1. GaN covered by a-Tb2Zr2O7: r²SCAN with hybrid band edges (remark: a learned potential made the glass; this method failed a lab check: barrier for electrons; 4f levels left out) CBO (Tb2Zr2O7 relative to GaN) 1.436 eV
2. Pca21 PtGeSe(010) on C2/m Ga2O3(100): r²SCAN+rVV10 with HSE06 band edges valence-band edge of PtGeSe above that of Ga2O3 1.83 eV, conduction-band edge of PtGeSe above that of Ga2O3 -1.44 eV
3. CuGa2–Ge(110) interface: r²SCAN with HSE06 band edges (remark: this method failed its lab check) Schottky barrier Φ_n 0.69 eV, Schottky barrier Φ_p -0.03 eV
4. Ni3Sn4(20-1) [C2/m] covered by Co2FeAl(111) [Fm-3m]: r²SCAN+rVV10 ideal work of separation (W_sep) 3.59 J m-2, smallest cross-interface atomic separation 2.33 angstrom, work function of Co2FeAl minus that of Ni3Sn4 -0.37 eV
5. Ag2ZnSnS4(001) [I-42m] on top of K2O(111) [Fm-3m]: r²SCAN+rVV10 with HSE06 band edges valence-band edge of Ag2ZnSnS4 above that of K2O -0.57 eV, conduction-band edge of Ag2ZnSnS4 above that of K2O -2.46 eV
6. Sc3InN(100) [Pm-3m] covered by ZrSiS(001) [P4/nmm]: r²SCAN+rVV10 ideal work of separation (W_sep) 1.60 J m-2, smallest cross-interface atomic separation 2.49 angstrom, work function of ZrSiS minus that of Sc3InN 1.43 eV
7. AuSn(10-11) [P6_3/mmc]/Cu2CdSiTe4(001) [I-42m] interface: r²SCAN+rVV10 with HSE06 band edges (remark: this method failed a lab check: a barrier's change between two metals on one substrate) Schottky barrier Φ_n 0.31 eV, Schottky barrier Φ_p 0.83 eV
8. Nb3Au2–InGaAs2(001) interface: r²SCAN with HSE06 band edges (remark: this method failed its lab check) Schottky barrier Φ_n -0.07 eV, Schottky barrier Φ_p 0.59 eV
9. P63/mmc La(0001) on Pmn21 Cu3PSe4(010): r²SCAN+rVV10 smallest cross-interface atomic separation 2.92 angstrom, interfacial dipole -1.22 eV
10. CaNb2O6(100) [Pbcn] covered by TiO2(101) [I4_1/amd]: r²SCAN+rVV10 ideal work of separation (W_sep) 0.56 J m-2, smallest cross-interface atomic separation 2.25 angstrom, interfacial dipole 1.37 eV
11. BaS3(101) [P-42_1m] covered by BaSi2O5(100) [Pnma]: r²SCAN+rVV10 ideal work of separation (W_sep) 0.58 J m-2, smallest cross-interface atomic separation 2.62 angstrom, interfacial dipole -0.79 eV
12. Au(001) on a tetragonal zirconia-structured ZrO2(101) substrate: r²SCAN+rVV10 interfacial distance 2.08 angstrom
13. largely disordered Ti3Ni on amorphous HfSiO4 with 4.5 O/nm² between them: r²SCAN with HSE06 band edges (remark: a learned potential made the glass; doubtful) Schottky barrier Φ_p 4.913 eV
14. Sn(100) on a Sr-ended SrHfO3(101) substrate: r²SCAN+rVV10 with HSE06 band edges Schottky barrier Φ_n 2.39 eV
15. Os(0001) on a BaO-ended BaTiO3(001) substrate: r²SCAN+rVV10 (remark: this method failed a lab check: a work of adhesion's change between two substrates) separation work 0.69 J m-2, min(W_sep, 2γ_metal) 0.69 J m-2, θ_c 144 °
16. N replacing Ge or Si at the interface of SiO2 grown on Si0.75Ge0.25(001), 1.66 × 10¹⁴ atoms per square centimeter: HSE06 (remark: another sort of site lies lower; a lone dopant may differ; an idealized interface; this method failed its lab check) interfacial segregation energy relative to bulk Si0.75Ge0.25 -1.34 eV, ΔV_dopant (electron energy, SiO2 − Si0.75Ge0.25) -0.10 eV
17. GaN covered by a-Ge0.8B0.2O1.9: r²SCAN (remark: a learned potential made the glass) mass density of the insulator 3.270 g/cm^3, insulator's high-frequency relative permittivity ε_∞ 2.429
18. TiAl(110) [P4/mmm]/ZnGa2O4(100) [Fd-3m] interface: r²SCAN+rVV10 with HSE06 band edges (remark: this method failed a lab check: a barrier's change between two metals on one substrate) Schottky barrier Φ_n 0.48 eV, Schottky barrier Φ_p 3.94 eV
19. Ta2Ni(211) [I4/mcm]/KPrO2(10-14) [R-3m] interface: r²SCAN+rVV10 with HSE06 band edges (remark: this method failed a lab check: a barrier's change between two metals on one substrate; 4f levels left out) Schottky barrier Φ_n 1.07 eV, Schottky barrier Φ_p 3.96 eV
20. Zr3Cr gate electrode on a-HfO2: r²SCAN with HSE06 band edges (remark: a learned potential made the glass; doubtful) Schottky barrier Φ_p 4.41 eV
21. Cu(001) on a tetragonal zirconia-structured ZrO2(101) substrate: r²SCAN+rVV10 with HSE06 band edges Schottky barrier Φ_n 1.61 eV [measured: Cu on ZrO2: Schottky barrier for electrons 3.25 eV (ALD film on (100) Si, internal photoemission)]
22. Sb2Te3(0001) [R-3m] covered by VN(100) [Fm-3m]: r²SCAN+rVV10 (remark: this method failed a lab check: work of separation) ideal work of separation (W_sep) 0.52 J m-2
23. Pt3Sn(111) on ThO2(110) (fluorite structure): r²SCAN+rVV10 (remark: this method failed a lab check: a work of adhesion's change between two substrates) separation work 1.07 J m-2, min(W_sep, 2γ_metal) 1.07 J m-2, θ_c 112 °
24. Ag3Si gate electrode on a-ZrO2: r²SCAN with HSE06 band edges (remark: a learned potential made the glass; doubtful) Schottky barrier Φ_p 3.828 eV